compound	space group	case	method	remark	result
Ge	-	(V(Ge) + Oᵢ) complex, ground-state structure at each charge state q	HSE	-	defect level E(0/-1) − E_v, hydrostatic strain with ΔV/V₀ = -1.5% 0.346 eV; defect level E(0/-1) − E_v, hydrostatic strain with ΔV/V₀ = +1.5% 0.305 eV; ε(0/-1) − E_VBM at -2% (001) biaxial strain, lowest-energy orientation 0.354 eV; ε(0/-1) − E_VBM at +2% (001) biaxial strain, lowest-energy orientation 0.145 eV; Fermi level above E_V at which the stable charge state changes between 0 and -1, for the lowest-energy defect orientation at -1% strain under uniaxial stress along [110] 0.260 eV; Fermi level above E_V at which the stable charge state changes between 0 and -1, for the lowest-energy defect orientation at +1% strain under uniaxial stress along [110] 0.280 eV
monoclinic ZrO2	P21/c	C on O's site, in its lowest form at each charge	HSE	the supercell may bias an open shell's anisotropy; its two charges lie on unlike sites or axes; not checked against measurements	defect level E(+3/-2) − E_v, hydrostatic strain with ΔV/V₀ = -1.5% 3.029 eV; defect level E(+3/-2) − E_v, hydrostatic strain with ΔV/V₀ = +1.5% 2.976 eV; ε(+3/-2) − E_VBM at -2% biaxial (001) strain 3.096 eV; ε(+3/-2) − E_VBM at +2% biaxial (001) strain 2.964 eV; thermodynamic transition level ε(+3/-2) relative to the valence band maximum, uniaxial stress along [100] giving -1% strain 3.028 eV; thermodynamic transition level ε(+3/-2) relative to the valence band maximum, uniaxial stress along [100] giving +1% strain 2.959 eV
ZnGaInO₄	P2/m	V(In) defect, cation-ordered supercell, global-minimum configuration found per charge state	HSE	the supercell may bias an open shell's anisotropy; not checked against measurements	defect level E(-2/-3) − E_v, hydrostatic strain with ΔV/V₀ = -1.5% 1.490 eV; defect level E(-2/-3) − E_v, hydrostatic strain with ΔV/V₀ = +1.5% 1.500 eV; ε(-2/-3) − E_VBM at +2% biaxial (001) strain 1.434 eV; thermodynamic transition level ε(-2/-3) relative to the valence band maximum, uniaxial stress along [100] giving -1% strain 1.509 eV; thermodynamic transition level ε(-2/-3) relative to the valence band maximum, uniaxial stress along [100] giving +1% strain 1.481 eV
HfZrO4	Pc	Si on Hf's site next to a vacancy of O, an ordered alloy, in its lowest form at each charge	HSE	the supercell may bias an open shell's anisotropy; not checked against measurements	defect level E(0/-1) − E_v, hydrostatic strain with ΔV/V₀ = -1.5% 4.717 eV; defect level E(0/-1) − E_v, hydrostatic strain with ΔV/V₀ = +1.5% 4.812 eV; ε(0/-1) − E_VBM at -2% biaxial (001) strain 4.714 eV; ε(0/-1) − E_VBM at +2% biaxial (001) strain 4.765 eV; thermodynamic transition level ε(0/-1) relative to the valence band maximum, uniaxial stress along [100] giving -1% strain 4.701 eV; thermodynamic transition level ε(0/-1) relative to the valence band maximum, uniaxial stress along [100] giving +1% strain 4.823 eV
anatase TiO₂	-	substitutional vanadium on the Ti site, ground-state structure at each charge state q	HSE	the supercell may bias an open shell's anisotropy; not checked against measurements	defect level E(0/-1) − E_v, hydrostatic strain with ΔV/V₀ = -1.5% 3.048 eV; ε(0/-1) − E_VBM at -2% biaxial (001) strain 3.226 eV; Fermi level above E_V at which the stable charge state changes between 0 and -1, for the lowest-energy defect orientation at -1% strain under uniaxial stress along [100] 3.051 eV
Si2N2O	Cmc21	Ni on Si's site, in its lowest form at each charge	HSE	the spin is unsure; the supercell may bias an open shell's anisotropy; not checked against measurements	defect level E(0/-1) − E_v, hydrostatic strain with ΔV/V₀ = -1.5% 1.119 eV; defect level E(0/-1) − E_v, hydrostatic strain with ΔV/V₀ = +1.5% 1.065 eV; ε(0/-1) − E_VBM at -2% biaxial (001) strain 1.196 eV; ε(0/-1) − E_VBM at +2% biaxial (001) strain 1.044 eV; thermodynamic transition level ε(0/-1) relative to the valence band maximum, uniaxial stress along [100] giving -1% strain 1.111 eV; thermodynamic transition level ε(0/-1) relative to the valence band maximum, uniaxial stress along [100] giving +1% strain 1.066 eV
AlN	-	(Li(Al) + V(N)) complex, ground-state structure at each charge state q	HSE	not checked against measurements	defect level E(0/-1) − E_v, hydrostatic strain with ΔV/V₀ = -1.5% 1.949 eV; defect level E(0/-1) − E_v, hydrostatic strain with ΔV/V₀ = +1.5% 2.089 eV; ε(0/-1) − E_VBM at -2% biaxial (001) strain 2.076 eV; ε(0/-1) − E_VBM at +2% biaxial (001) strain 1.969 eV; Fermi level above E_V at which the stable charge state changes between 0 and -1, for the lowest-energy defect orientation at -1% strain under uniaxial stress along [100] 2.022 eV; Fermi level above E_V at which the stable charge state changes between 0 and -1, for the lowest-energy defect orientation at +1% strain under uniaxial stress along [100] 2.002 eV
alpha-BeO	-	B(Be) defect, ground-state structure at each charge state q	HSE	not checked against measurements	defect level E(+1/-1) − E_v, hydrostatic strain with ΔV/V₀ = -1.5% 7.520 eV; defect level E(+1/-1) − E_v, hydrostatic strain with ΔV/V₀ = +1.5% 7.355 eV; ε(+1/-1) − E_VBM at -2% biaxial (001) strain 7.608 eV; ε(+1/-1) − E_VBM at +2% biaxial (001) strain 7.136 eV; Fermi level above E_V at which the stable charge state changes between +1 and -1, for the lowest-energy defect orientation at -1% strain under uniaxial stress along [100] 7.442 eV; Fermi level above E_V at which the stable charge state changes between +1 and -1, for the lowest-energy defect orientation at +1% strain under uniaxial stress along [100] 7.362 eV
bixbyite In₂O₃	Ia-3	(F(O) + Fᵢ) complex, ground-state structure at each charge state q	HSE	the supercell may bias an open shell's anisotropy; not checked against measurements	defect level E(+1/0) − E_v, hydrostatic strain with ΔV/V₀ = -1.5% 0.331 eV; defect level E(+1/0) − E_v, hydrostatic strain with ΔV/V₀ = +1.5% 0.388 eV; ε(+1/0) − E_VBM at +2% (001) biaxial strain, lowest-energy orientation 0.383 eV; Fermi level above E_V at which the stable charge state changes between +1 and 0, for the lowest-energy defect orientation at -1% strain under uniaxial stress along [110] 0.350 eV; Fermi level above E_V at which the stable charge state changes between +1 and 0, for the lowest-energy defect orientation at +1% strain under uniaxial stress along [110] 0.381 eV
zinc-blende SiGe	F-43m	interstitial Mn, an ordered alloy, in its lowest form at each charge	HSE	not checked against measurements	defect level E(+2/+1) − E_v, hydrostatic strain with ΔV/V₀ = -1.5% 0.343 eV; defect level E(+2/+1) − E_v, hydrostatic strain with ΔV/V₀ = +1.5% 0.410 eV; ε(+2/+1) − E_VBM at -2% (001) biaxial strain, lowest-energy orientation 0.195 eV; ε(+2/+1) − E_VBM at +2% (001) biaxial strain, lowest-energy orientation 0.232 eV; Fermi level above E_V at which the stable charge state changes between +2 and +1, for the lowest-energy defect orientation at -1% strain under uniaxial stress along [110] 0.283 eV; Fermi level above E_V at which the stable charge state changes between +2 and +1, for the lowest-energy defect orientation at +1% strain under uniaxial stress along [110] 0.342 eV
Si	-	(Ge(Si) + V(Si)) complex, ground-state structure at each charge state q	HSE	the spin is unsure	defect level E(0/-1) − E_v, hydrostatic strain with ΔV/V₀ = -1.5% 0.847 eV; defect level E(0/-1) − E_v, hydrostatic strain with ΔV/V₀ = +1.5% 0.816 eV; ε(0/-1) − E_VBM at +2% (001) biaxial strain, lowest-energy orientation 0.684 eV; Fermi level above E_V at which the stable charge state changes between 0 and -1, for the lowest-energy defect orientation at -1% strain under uniaxial stress along [110] 0.726 eV; Fermi level above E_V at which the stable charge state changes between 0 and -1, for the lowest-energy defect orientation at +1% strain under uniaxial stress along [110] 0.797 eV
4H-SiC	P6₃mc	B(C) defect, ground-state structure at each charge state q	HSE	not checked against measurements	defect level E(+1/0) − E_v, hydrostatic strain with ΔV/V₀ = -1.5% 0.180 eV; defect level E(+1/0) − E_v, hydrostatic strain with ΔV/V₀ = +1.5% 0.175 eV; ε(+1/0) − E_VBM at -2% biaxial (001) strain 0.190 eV; Fermi level above E_V at which the stable charge state changes between +1 and 0, for the lowest-energy defect orientation at -1% strain under uniaxial stress along [100] 0.068 eV; Fermi level above E_V at which the stable charge state changes between +1 and 0, for the lowest-energy defect orientation at +1% strain under uniaxial stress along [100] 0.083 eV
monoclinic HfO2	P21/c	F on O's site next to a vacancy of O, in its lowest form at each charge	HSE	the supercell may bias an open shell's anisotropy; not checked against measurements	defect level E(0/-1) − E_v, hydrostatic strain with ΔV/V₀ = -1.5% 5.412 eV; defect level E(0/-1) − E_v, hydrostatic strain with ΔV/V₀ = +1.5% 5.362 eV; ε(0/-1) − E_VBM at -2% biaxial (001) strain 5.571 eV; ε(0/-1) − E_VBM at +2% biaxial (001) strain 5.252 eV; thermodynamic transition level ε(0/-1) relative to the valence band maximum, uniaxial stress along [100] giving -1% strain 5.425 eV; thermodynamic transition level ε(0/-1) relative to the valence band maximum, uniaxial stress along [100] giving +1% strain 5.331 eV
hexagonal La₂O₃	-	(Hᵢ + Oᵢ) complex, ground-state structure at each charge state q	HSE	not checked against measurements	defect level E(+1/-1) − E_v, hydrostatic strain with ΔV/V₀ = -1.5% 1.860 eV; defect level E(+1/-1) − E_v, hydrostatic strain with ΔV/V₀ = +1.5% 1.810 eV; ε(+1/-1) − E_VBM at -2% biaxial (001) strain 1.739 eV; ε(+1/-1) − E_VBM at +2% biaxial (001) strain 1.819 eV; Fermi level above E_V at which the stable charge state changes between +1 and -1, for the lowest-energy defect orientation at -1% strain under uniaxial stress along [100] 1.786 eV; Fermi level above E_V at which the stable charge state changes between +1 and -1, for the lowest-energy defect orientation at +1% strain under uniaxial stress along [100] 1.818 eV
GaN	-	(Li(Ga) + V(N)) complex, ground-state structure at each charge state q	HSE	its two charges lie on unlike sites or axes; not checked against measurements	defect level E(+1/-1) − E_v, hydrostatic strain with ΔV/V₀ = -1.5% 1.200 eV; defect level E(+1/-1) − E_v, hydrostatic strain with ΔV/V₀ = +1.5% 1.395 eV; ε(+1/-1) − E_VBM at -2% biaxial (001) strain 0.983 eV; ε(+1/-1) − E_VBM at +2% biaxial (001) strain 1.452 eV; Fermi level above E_V at which the stable charge state changes between +1 and -1, for the lowest-energy defect orientation at -1% strain under uniaxial stress along [100] 1.212 eV; Fermi level above E_V at which the stable charge state changes between +1 and -1, for the lowest-energy defect orientation at +1% strain under uniaxial stress along [100] 1.320 eV
diamond (C)	-	F(C) defect, ground-state structure at each charge state q	HSE	-	defect level E(+1/0) − E_v, hydrostatic strain with ΔV/V₀ = -1.5% 1.287 eV; defect level E(+1/0) − E_v, hydrostatic strain with ΔV/V₀ = +1.5% 1.222 eV; ε(+1/0) − E_VBM at -2% (001) biaxial strain, lowest-energy orientation 1.353 eV; ε(+1/0) − E_VBM at +2% (001) biaxial strain, lowest-energy orientation 0.954 eV; Fermi level above E_V at which the stable charge state changes between +1 and 0, for the lowest-energy defect orientation at -1% strain under uniaxial stress along [110] 1.234 eV; Fermi level above E_V at which the stable charge state changes between +1 and 0, for the lowest-energy defect orientation at +1% strain under uniaxial stress along [110] 1.170 eV